According to r2SCAN+rVV10, C22H28Cd2Cl2N4O6 [P-1, No. 2] has an electron density of states mass of 4.1 m_e, an effective density of conduction states at 300 K of 2.1e+20 per cm³, a distance to the next conduction band of 0.31 eV, a hole mass of 32 m_e, a hole density of states mass of 14 m_e and an effective density of valence states at 300 K of 1.3e+21 per cm³.
At the r2SCAN+rVV10 level, CuHgPaTe3 [P21/m] shows an electron density of states mass of 14 m_e, an effective density of conduction states at 300 K of 1.4e+21 per cm³, a distance to the next conduction band of 0.00 eV, a hole mass of 1.9 m_e, a hole density of states mass of 5.9 m_e and an effective density of valence states at 300 K of 3.6e+20 per cm³.
According to r2SCAN+U, Mn3Fe2Cr(PO4)6 [P1, No. 1] has an electron density of states mass of 1.7 m_e, an effective density of conduction states at 300 K of 5.6e+19 per cm³, a distance to the next conduction band of its spin of 0.26 eV, a distance to the conduction bottom of the other spin of 1.51 eV, a hole density of states mass of 16 m_e and an effective density of valence states at 300 K of 1.7e+21 per cm³.
At the r2SCAN+rVV10 level, C13H14N2O2 [P-1, No. 2] shows an electron density of states mass of 5.4 m_e, an effective density of conduction states at 300 K of 3.2e+20 per cm³, a distance to the next conduction band of 0.05 eV, a hole mass of 6.4 m_e, a hole density of states mass of 4.7 m_e and an effective density of valence states at 300 K of 2.5e+20 per cm³.
At the r2SCAN+U level, trititanium pentaoxide (Ti3O5) [C2/m, No. 12] shows an electron density of states mass of 3.6 m_e, an effective density of conduction states at 300 K of 1.7e+20 per cm³, a distance to the next conduction band of its spin of 0.08 eV, a hole mass of 3.2 m_e, a hole density of states mass of 4.7 m_e and an effective density of valence states at 300 K of 2.5e+20 per cm³.
At the r2SCAN+U+rVV10 level, Tl2SrVCl6 [R-3] shows an electron density of states mass of 1.2 m_e, an effective density of conduction states at 300 K of 3.1e+19 per cm³, a distance to the next conduction band of its spin of 0.03 eV, a hole mass of 17 m_e, a hole density of states mass of 12 m_e and an effective density of valence states at 300 K of 1.1e+21 per cm³.
According to DFT-r2SCAN, ordered Ba0.5Sr0.5ZrO3 [P4/mmm, No. 123] has an electron density of states mass of 1.5 m_e, an effective density of conduction states at 300 K of 4.4e+19 per cm³, a distance to the next conduction band of 0.00 eV, a hole mass of 2.0 m_e, a hole density of states mass of 6.3 m_e and an effective density of valence states at 300 K of 4e+20 per cm³.
According to r2SCAN+rVV10, CsNaAgBr3 [P21/m, No. 11] has an electron density of states mass of 0.52 m_e, an effective density of conduction states at 300 K of 9.5e+18 per cm³, a distance to the next conduction band of 1.95 eV, a hole mass of 4.0 m_e, a hole density of states mass of 5.1 m_e and an effective density of valence states at 300 K of 2.9e+20 per cm³.